Calculated properties

[AM05] H4 K1 Pt2 Rb3 in P-4m2: atomic volume = 26.5 Å³/atom